When the reaction Al-N + HCl → Al-Cl + H-N of one molecule with one Al-N bond in amorphous Al3O3N (at one 1.97 Å bond picked as typical, with the attacked Al bonded to 3 O and 2 N, and the leaving N to 4 Al at angles of 88°, 98° and 124° to the bond) is calculated with r2SCAN+rVV10 (remark: this method missed its lab check on reaction energies; a learned potential made the glass; other bonds change too; the search is unsure in glasses with a metal; the molecule falls apart with no barrier), the ΔrE relative to the infinitely separated molecule and glass, negative if exoergic is 1.99 eV.
When a shorted capacitor of polar (Pca21) Hf0.5Zr0.5O2 (111) between Ir(111) electrodes (6 cation planes thick, ordered alloy, fcc Ir strained to fit the film, abrupt single-domain model, polarization counted from cubic fluorite, polarized from bottom to top, with one O vacancy just under cation plane 3 from the bottom (by its place in the cubic fluorite), on a site that is fourfold in the bulk, one per 45 Å², neutral cell) is calculated with LDA on r2SCAN+rVV10 geometries (remark: not checked against measurements; includes a local reversal of the film's polarization; includes a change in the film far from the defect), the uncorrected E_form per vacancy with μ set by O2 at 0 K is 6.25 eV.
We ran r2SCAN+rVV10 on zinc blende BeO with Mg on 41.7% of the cation sites (stress-free, one quasi-random Be28Mg20O48 cell) and found that its cell volume per cation is 17.36 Å³.
When the reaction Ru(Me-amd)2(CO)2* → Ru(CH3NC(CH3)NCH2)(Me-amd)(CO)2* + H* on Al/Ru-terminated RuAl(110) (Me-amd: N,N'-dimethylacetamidinate) is calculated with rev-vdW-DF2, the C-H separation at the saddle point for the dissociating bond is 1.46 Å, the ν‡ (magnitude of the imaginary frequency, fixed slab) is 852 cm^-1, the q_Bader(ads) at the TS is -1.89 e and the zero-point energy correction to the forward activation energy is -0.15 eV.